1. VTi₅Al₂ (R3̄m): BEEF-vdW electronic density of states near the Fermi level (within about 0.2 eV) 1.137 states/eV per atom, spin polarization near the Fermi level -21.87 %, largest single-site spin moment (m_max) 1.066 μ_B
2. CoNi₃Sn₂ (P3̄m1), -3.6% biaxial strain in the (0001) plane: PBEsol electronic density of states near the Fermi level (within about 0.2 eV) 0.641 states/eV per atom, strain energy 47.13 meV atom⁻¹, ⟨σ_∥⟩ (tension positive) -15.84 GPa
3. IrSn₄ (Ccce), -1% uniaxial strain along [001]: vdW-DF2 (remark: doubtful) electronic density of states near the Fermi level (within about 0.2 eV) 0.382 states/eV per atom
4. Pt₃S₄ (C2/m): rev-vdW-DF2 electronic density of states near the Fermi level (within about 0.2 eV) 0.427 states/eV per atom
5. D019 WCo₃ (P6₃/mmc): r2SCAN electronic density of states near the Fermi level (within about 0.2 eV) 0.587 states/eV per atom, spin polarization near the Fermi level 19.04 %, largest single-site spin moment (m_max) 0.744 μ_B
6. PtPd₂Al (Fmmm), +1% uniaxial strain along [100]: PBEsol electronic density of states near the Fermi level (within about 0.2 eV) 0.550 states/eV per atom, strain energy 0.052 meV atom⁻¹, axial stress under uniaxial loading (tensile positive) 0.338 GPa
7. BeSnGe₂P₄ (I4̄): r2SCAN electronic density of states near the Fermi level (within about 0.2 eV) 0.466 states/eV per atom
8. HfTi2N (Cmmm): r2SCAN electronic density of states near the Fermi level (within about 0.2 eV) 0.420 states/eV per atom, ⟨v_F⟩ 3.741 10⁵ m/s
9. Ta₂Co₂Al (P4/mbm): LDA electronic density of states near the Fermi level (within about 0.2 eV) 0.624 states/eV per atom
10. Pt₅Al (Cmmm): HSE06 electronic density of states near the Fermi level (within about 0.2 eV) 0.566 states/eV per atom
11. VFe (P4/nmm): HSE06 (remark: doubtful) electronic density of states near the Fermi level (within about 0.2 eV) 0.319 states/eV per atom, spin polarization near the Fermi level 0.24 %, largest single-site spin moment (m_max) 2.785 μ_B [expt.: VFe (Pm-3m): ordered moment = 0.91 μB (for Fe, ordered alloy, average Fe moment)]
12. Y₂CoPdC (P4/mmm): PBEsol electronic density of states near the Fermi level (within about 0.2 eV) 0.478 states/eV per atom